First-principles data

1. tetragonal PdCu8 (I4/mmm): DFT (r2SCAN) Pd 4d electron count per atom (filled states) 9.5, centre of gravity of the occupied Pd 4d states with respect to the Fermi energy -3.18 eV, Cu 3d electron count per atom (filled states) 9.8, centre of gravity of the occupied Cu 3d states with respect to the Fermi energy -2.84 eV
2. SrMgGe2O6 (C2/c): DFT (r2SCAN) Bader partial charge averaged over Sr sites 1.64 e, Bader partial charge averaged over Mg sites 1.75 e, Bader partial charge averaged over Ge sites 2.50 e, Bader partial charge averaged over O sites -1.40 e